{"formula": "Y₂NbRu₃ intermetallic", "sg": "Cmmm, orthorhombic", "xc": "r²SCAN", "states at the Fermi level [per eV per atom]": 0.29}
{"formula": "Ag₂PuBr₆ (silver plutonium bromide)", "sg": "P2₁/c, monoclinic", "xc": "r2SCAN+rVV10", "energy of formation [eV per atom]": -1.1}
{"formula": "benitoite-type TlGe₃TaO₉", "xc": "r2SCAN shifted to the HSE06 gap", "refractive index at 589 nm (across c)": 1.85, "refractive index at 589 nm (along c)": 1.86}
{"formula": "ordered YTe₀.₂₅Se₀.₅S₀.₂₅", "sg": "P2/m, monoclinic", "xc": "HSE", "computed band gap [eV]": 0.0}
{"formula": "Hf₅Ru₆Sb (hafnium ruthenium antimonide)", "sg": "Immm, orthorhombic", "xc": "r²SCAN", "field gradient Vzz (Sb) [×10²¹ V/m²]": 2.19, "field gradient's asymmetry (Sb)": 0.16, "quadrupole coupling size (Sb) [MHz]": 28.8, "highest NQR line (Sb) [MHz]": 8.59}
{"formula": "SrLaIn₂ intermetallic", "sg": "P4/mmm, tetragonal", "xc": "r²SCAN", "mean Bader charge (Sr) [e]": 1.27, "mean Bader charge (La) [e]": 1.25, "mean Bader charge (In) [e]": -1.26}
{"formula": "Ba2InTiO6", "sg": "Fm-3m", "xc": "r²SCAN", "Curie temperature [K]": 141, "mean field temperature [K]": 173, "Curie Weiss temperature [K]": 173, "magnon bandwidth [meV]": 782}
{"formula": "WPd4Pt", "sg": "P2/m", "xc": "r²SCAN", "permittivity at 633 nm (ε1)": -10, "permittivity at 633 nm (ε2)": 32}